With DFT-HSE06, we obtain for Be$_{2}$SnGeAs$_{4}$ [I-4, no. 82] a calculated VBM–CBM gap of 1.31 eV. Calculations on a (10-11) slab of Ta$_{2}$Ni$_{3}$Si [P6$_{3}$/mmc, no. 194] with DFT-r2SCAN yield a surface energy of 2.77 J m⁻². With r²SCAN+rVV10, we obtain for Al₂BiSe₄ [P4/nnc] an elastic shear modulus of 21 GPa and an E of 50 GPa. Calculations on Cu$_{4}$CdZnSn$_{2}$S$_{8}$ [P-42m, no. 111] with DFT-HSE06 yield a calculated VBM–CBM gap of 1.17 eV.